Calculated properties

DFT-PBEsol predicts that Mo$_2$RhCo (space group #123) has a volume of 13.4 Å³/atom.
TM gives Pd$_2$AuSn (space group #123) a volume of 16.5 Å³/atom.
rev-vdW-DF2 gives HfZrTi$_2$Se$_2$Te$_6$ (space group #6) a volume of 27.0 Å³/atom.
DFT-HSE06 gives CoNi4Ag3 (space group Cmmm) (remark: doubtful) a volume of 14.3 Å³/atom.